Computed values

DD-PBE0 on HSE06 geometries gives the O_N-Mn_Ga complex in gallium nitride (GaN) (charge +1, spin 2, about Cs symmetry, nucleus: Ga with 4 N at 1.94 to 1.95 Å, 3.11 Å from the atom with the most spin, mean of 2 alike) (remark: the isotropic part lacks core polarization) a ⁶⁹Ga isotropic hyperfine coupling of 14.4 MHz and a ⁶⁹Ga anisotropic hyperfine parameter b (A∥ = a + 2b) of 1.08 MHz.
HSE06 predicts that Ir on Ga's site in beta-Ga2O3 (space group C2/m) (charge +1, spin 1/2, on the Ga site with 6 O at a mean 2.00 Å, about Cs symmetry, nucleus: Ga with 4 O at 1.82 to 1.91 Å, 3.36 Å from the atom with the most spin) (remark: the isotropic part lacks core polarization) has a ⁶⁹Ga isotropic hyperfine coupling of 30.8 MHz and a ⁶⁹Ga anisotropic hyperfine parameter b (A∥ = a + 2b) of 3.13 MHz.
DD-PBE0 on HSE06 geometries gives the point defect W_i in gallium arsenide (GaAs) (charge +2, spin 1, about C3v symmetry, nucleus: Ga with 4 As at 2.38 to 2.53 Å and 1 W at 2.69 Å, 2.69 Å from the atom with the most spin, mean of 3 alike) (remark: the isotropic part lacks core polarization) a ⁶⁹Ga isotropic hyperfine coupling of -42.9 MHz and a ⁶⁹Ga anisotropic hyperfine parameter b (A∥ = a + 2b) of -1.38 MHz.